First-principles data

Task: estimate the DFT-r2SCAN result for Ba3Hf2O12Re2Sr [No. 224].
Answer: magnetisation μ₀M with spins free to rotate 0.00 T and stabilisation of the most favourable collinear or non-collinear magnetic structure with respect to FM 121 meV per magnetic atom

Task: estimate the r2SCAN+U result for Au2Mn2O5 [No. 12].
Answer: ΔHf -1.17 eV atom⁻¹

Q: What does DFT-HSE06 give for O12RhW3Y [No. 148]?
A: The calculated minimum direct band gap is 4.03 eV and the calculated energy gap including spin-orbit interaction is 3.93 eV.

Task: estimate the r2SCAN+U result for Ni3O4Zn [No. 221].
Answer: net spin moment 0.00 Bohr magnetons per atom

Q: What does DFT-r2SCAN give for Ba2CoCuN2 [No. 69]?
A: The calculated energy band gap is 0.00 eV.

Q: What does DFT-r2SCAN give for Lu3MgN5Zr [No. 156]?
A: The shear modulus is 107 GPa and the Young's modulus (Y) is 269 GPa.

Task: estimate the r2SCAN+U result for CuNa4O3 [No. 8].
Answer: ρ_calc 3.20 g/cm3 and energy relative to the most stable decomposition products 59 meV per atom

Task: estimate the DFT-PBEsol result for a FeGaGe3Ni3(101) slab [No. 6].
Answer: surface energy per unit area 1.64 J/m^2

Task: estimate the r2SCAN+U+rVV10 result for AgF2MnO4Sb [No. 2].
Answer: atomic volume 11.4 A^3/atom

Q: What does DFT-r2SCAN give for Sc2In2N3 [P-3m1]?
A: The net spin moment is 0.00 Bohr magnetons per atom.

Task: estimate the DFT-r2SCAN result for CoFeSi2 [No. 4].
Answer: shear modulus 145 GPa and Young's modulus (Y) 361 GPa

Task: estimate the DFT-r2SCAN result for Zr6MnRu3Al2O2 [R-3m].
Answer: site magnetic moment (max.) 3.30 Bohr magnetons, magnetization 0.00 T, unsigned degree of spin polarisation at EF 0.00 % and energy of the lowest non-ferromagnetic order relative to the ferromagnetic state -21 meV per magnetic atom

Task: estimate the DFT-r2SCAN result for Mg2O3Zn [No. 164].
Answer: calculated energy band gap 3.90 eV

Task: estimate the r2SCAN+rVV10 result for BiGeSe4 [No. 14].
Answer: ΔHf -0.30 eV atom⁻¹

Q: What does DFT-r2SCAN give for a Ba2BrLiO6(111) slab [No. 225] (remark: may be polar)?
A: The surface energy per unit area is 0.79 J/m^2.

Q: What does PET-MAD, harmonic, on a structure that the potential relaxed and DFT didn't give for Li3O2 [No. 12]?
A: The frequency of the softest zone-centre optic mode with a machine-learning interatomic potential (negative when imaginary) is 150 cm-1, the ω_max(Γ) (MLIP, no LO-TO splitting) is 908 cm-1, the lowest vibrational wavenumber among modes that double the unit cell (machine-learned force field, negative when imaginary) is 96 cm-1, the largest imaginary phonon frequency from a machine-learning potential (given as negative, 0 if none) is 0 cm-1, the maximum phonon frequency (machine-learning potential) is 922 cm-1 and the mean phonon frequency ⟨ω⟩ (MLIP) is 439 cm-1.